Calculated properties

the reaction W((CH3)3CN)2(N(CH3)2)2(g) → W(s) + 2 CH3C(CH2)CH3(g) + 2 C2H2(g) + 5 H2(g) + 2 N2(g)
functional: RPBE//rev-vdW-DF2
remark: this method missed its lab check, putting depositions too far uphill
ZPE-uncorrected reaction energy (electronic energies only): 7.04 eV
reaction Gibbs energy at 200 °C with all gaseous species at partial pressures of 1 bar: -1.22 eV
reaction Gibbs energy at 300 °C with all gaseous species at partial pressures of 1 bar: -2.63 eV
reaction Gibbs energy at 400 °C with all gaseous species at partial pressures of 1 bar: -4.05 eV

formation of MoNF4* and HF* from MoNF5* and H* on the (001) facet of β-Mo2N terminated by both molybdenum and nitrogen
functional: harmonic transition-state theory on RPBE//rev-vdW-DF2
remark: the program warned about an electronic state; the path's real top is probably higher; only an estimate, as no saddle converged
200 °C forward rate constant per site at unit coverages, log10(k/s⁻¹): -1.1
300 °C forward rate constant per site at unit coverages, log10(k/s⁻¹): 1.4
400 °C forward rate constant per site at unit coverages, log10(k/s⁻¹): 3.1
log10 of the site-normalized backward rate constant in s⁻¹ at unit coverages, 300 °C: -2.7